Calculated properties

Compound & Symmetry & Case & Method & Lattice constant a [Å] & Lattice constant b [Å] & Lattice constant c [Å] & Mean distance from the doped site to its 5 nearest neighbours [Å] & Change in volume per atom [%] \\
\hline
LaFeSi2 & Cmcm & Ge-on-Si substitution (Ge_Si) (5-fold site), 1 in every 16 substituted & DFT-r2SCAN & 4.169 & 17.19 & 4.046 & 2.404 & 0.507 \\